DFT results

Compound & System & Method & Remark & Result \\
\hline
gaseous PHBr2⁺ & doublet, cation of: dibromophosphine & ωB97X-D3(BJ) & - & harmonic frequency 1 of 6 (lowest to highest) 136 1/cm; harmonic frequency 2 of 6 (lowest to highest) 443 1/cm; harmonic frequency 3 of 6 (lowest to highest) 556 1/cm; harmonic frequency 4 of 6 (lowest to highest) 627 1/cm; harmonic frequency 5 of 6 (lowest to highest) 854 1/cm; harmonic frequency 6 of 6 (lowest to highest) 2477 1/cm \\
bare silicon (001) surface with a 2×1 reconstruction & band of the scissor of BH2 bonded to Si (one mode per cell) at the reacting site after the step BH3(g) → BH2* + H* (at the two atoms of one dimer (bare Si and bare Si)), 2.4 nm² cell & r2SCAN+rVV10 & the product may have lower forms & harmonic wavenumber 1103 1/cm; harmonic wavenumber with deuterium substituted for hydrogen 848 1/cm \\